## MnPd3Al4 (P4/mmm, no. 123), (110) surface plane, 6.3 Å slab
DFT-HSE06 results
remark: doubtful: it includes the strain energy of another functional's geometry
specific surface energy: 1.2 J/m^2

## BaSrMgPd (R3m, no. 160), (11-20) surface plane, 6.9 Å slab
r²SCAN+SOC results
specific surface energy: 0.5 J/m^2

## Pd4Au2Cu5 (C2/m, no. 12), (100) surface plane, 12.8 Å slab
OFR2 results
remark: doubtful: it includes the strain energy of another functional's geometry
specific surface energy: 1.7 J/m^2

## Hf2CBi (P6_3/mmc, no. 194), (11-20) surface plane, 5.1 Å slab
DFT-HSE06 results
remark: doubtful: it includes the strain energy of another functional's geometry
specific surface energy: 1.8 J/m^2

## Sc2Ag3 (I4/mmm, no. 139), (110) surface plane, 7.4 Å slab
PET-OMat-S (machine-learned potential) results
specific surface energy: 1.0 J/m^2

## ordered In0.6Ga0.4Te (I4/mmm, no. 139), (110) surface plane, 6.1 Å slab
r²SCAN+SOC results
remark: doubtful: it includes the strain energy of another functional's geometry
specific surface energy: 0.1 J/m^2

## ordered PbS0.75Se0.25 (P2_1/m, no. 11), (010) surface plane, 6.3 Å slab
DFT-r2SCAN results
specific surface energy: 0.5 J/m^2

## FeSi (Pm-3m), (110) surface, 17.4 Å film
r²SCAN+rVV10 results
remark: doubtful: it includes the strain energy of another functional's geometry
specific surface energy: 2.2 J/m^2